Simulation summary

isolated neutral K–V atom pair, lowest electronic state found, head-on collision, vs. center-of-mass energy by scalar-relativistic Hartree-Fock (remark: not checked against measurements) -> classical turning point at 3 eV 2.101 Å, classical turning point at 10 eV 1.632 Å, classical turning point at 30 eV 1.299 Å, classical turning point at 100 eV 0.959 Å, classical turning point at 300 eV 0.714 Å, classical turning point at 1000 eV 0.4821 Å
isolated neutral H–Cu atom pair, lowest electronic state found, head-on collision, vs. center-of-mass energy by scalar-relativistic ωB97M-V (remark: not checked against measurements) -> classical turning point at 1000 eV 0.1584 Å, classical turning point at 3000 eV 0.0796 Å
isolated neutral He–Be atom pair, lowest electronic state found, head-on collision, vs. center-of-mass energy by scalar-relativistic PBE0 (remark: not checked against measurements) -> classical turning point at 1 eV 1.679 Å, classical turning point at 3 eV 1.138 Å, classical turning point at 10 eV 0.790 Å, classical turning point at 30 eV 0.564 Å, classical turning point at 100 eV 0.3457 Å, classical turning point at 300 eV 0.1826 Å
isolated neutral B–F atom pair, lowest electronic state found, head-on collision, vs. center-of-mass energy by scalar-relativistic r2SCAN (remark: not checked against measurements) -> classical turning point at 1 eV 0.897 Å, classical turning point at 3 eV 0.872 Å, classical turning point at 10 eV 0.809 Å, classical turning point at 30 eV 0.705 Å, classical turning point at 100 eV 0.548 Å, classical turning point at 300 eV 0.3757 Å
an isolated pair of neutral P and Hg atoms, lowest electronic state found, head-on collision, by centre-of-mass energy by scalar-relativistic PBE0 (remark: not checked against measurements) -> classical turning point at 1000 eV 0.594 Å, classical turning point at 3000 eV 0.4151 Å
isolated neutral Sr–In atom pair, lowest electronic state found, head-on collision, vs. center-of-mass energy by scalar-relativistic LDA (remark: not checked against measurements) -> classical turning point at 1000 eV 0.686 Å, classical turning point at 3000 eV 0.4827 Å
isolated neutral Al–Zn atom pair, lowest electronic state found, head-on collision, vs. center-of-mass energy by scalar-relativistic PBE0 (remark: not checked against measurements) -> classical turning point at 1000 eV 0.4567 Å, classical turning point at 3000 eV 0.3033 Å
an isolated pair of neutral C and V atoms, lowest electronic state found, head-on collision, by centre-of-mass energy by scalar-relativistic MP2 (remark: not checked against measurements) -> classical turning point at 1 eV 1.188 Å, classical turning point at 3 eV 1.144 Å, classical turning point at 10 eV 1.042 Å, classical turning point at 30 eV 0.897 Å, classical turning point at 100 eV 0.704 Å, classical turning point at 300 eV 0.522 Å
isolated neutral Na–Pt atom pair, lowest electronic state found, head-on collision, vs. center-of-mass energy by scalar-relativistic LDA (remark: not checked against measurements; lacks spin-orbit coupling, which matters here) -> classical turning point at 1 eV 1.769 Å, classical turning point at 3 eV 1.657 Å, classical turning point at 10 eV 1.461 Å, classical turning point at 30 eV 1.246 Å, classical turning point at 100 eV 0.992 Å
isolated neutral P–Ga atom pair, lowest electronic state found, head-on collision, vs. center-of-mass energy by scalar-relativistic MP2 (remark: not checked against measurements) -> classical turning point at 1000 eV 0.4844 Å, classical turning point at 3000 eV 0.3221 Å
isolated neutral Cr–As atom pair, lowest electronic state found, head-on collision, vs. center-of-mass energy by scalar-relativistic Hartree-Fock (remark: not checked against measurements) -> classical turning point at 1 eV 2.077 Å, classical turning point at 3 eV 1.881 Å, classical turning point at 10 eV 1.598 Å, classical turning point at 30 eV 1.308 Å, classical turning point at 100 eV 1.027 Å, classical turning point at 300 eV 0.781 Å
an isolated pair of neutral V and Pd atoms, lowest electronic state found, head-on collision, by centre-of-mass energy by scalar-relativistic LDA (remark: not checked against measurements) -> classical turning point at 1000 eV 0.596 Å, classical turning point at 3000 eV 0.4135 Å
isolated neutral Ar–Te atom pair, lowest electronic state found, head-on collision, vs. center-of-mass energy by scalar-relativistic r2SCAN (remark: not checked against measurements) -> classical turning point at 1 eV 2.561 Å, classical turning point at 3 eV 2.079 Å, classical turning point at 10 eV 1.735 Å, classical turning point at 30 eV 1.454 Å, classical turning point at 100 eV 1.142 Å, classical turning point at 300 eV 0.853 Å
an isolated pair of neutral I and Ba atoms, lowest electronic state found, head-on collision, by centre-of-mass energy by scalar-relativistic LDA (remark: not checked against measurements) -> classical turning point at 1 eV 2.240 Å, classical turning point at 3 eV 2.153 Å, classical turning point at 10 eV 1.963 Å, classical turning point at 30 eV 1.699 Å, classical turning point at 100 eV 1.343 Å, classical turning point at 300 eV 1.032 Å
isolated neutral F–As atom pair, lowest electronic state found, head-on collision, vs. center-of-mass energy by scalar-relativistic CCSD(T) (remark: not checked against measurements) -> classical turning point at 1000 eV 0.4193 Å
isolated neutral Cs–Hf atom pair, lowest electronic state found, head-on collision, vs. center-of-mass energy by scalar-relativistic PBE0 (remark: not checked against measurements; lacks spin-orbit coupling, which matters here) -> classical turning point at 1 eV 2.464 Å, classical turning point at 3 eV 2.217 Å, classical turning point at 10 eV 1.908 Å, classical turning point at 30 eV 1.613 Å, classical turning point at 100 eV 1.287 Å